{"compound": "FeBaSeO₆", "space_group": "C2, No. 5", "system": "FM configuration", "method": "LDA+U", "net spin moment [μB/atom]": 0.4}
{"compound": "In₇N₃Sb₂As₂", "space_group": "P1, No. 1", "system": "at p = 1.5 GPa", "method": "rMS-RPBEl", "computed VBM–CBM gap [eV]": 0.0}
{"compound": "C₂H₃P", "space_group": "Cmc2₁, No. 36", "system": "cell parameters taken from C₂H₃As", "method": "HSE06+D3", "nearest-neighbor distance averaged over all atoms [Å]": 1.227, "average P-site bond length (first coordination sphere) [Å]": 1.538}
{"compound": "Rh₂MnS₄", "space_group": "Fd3̄m, No. 227", "method": "vdW-DF2", "K0 [GPa]": 79}